DFT results

DFT (r2SCAN) predicts that a Zn atom (bonded to 5 O; to 4 O without the defect; 2.45 Å from the defect) at interstitial H (charge -1; as a hydroxyl; nearest metals Zn at 2.4 Å, Zn at 2.4 Å, In at 2.5 Å, Ga at 2.6 Å and In at 2.6 Å) in amorphous InGaZnO4 cooled from the melt at 270 K/ps (remark: such values missed their lab check; a learned potential made the glass; metals trap two of the electrons, and in HSE06 such forms are almost never as stable as charge +1) has a ⁶⁷Zn C_Q of -17.0 MHz and a quadrupolar asymmetry of 0.66.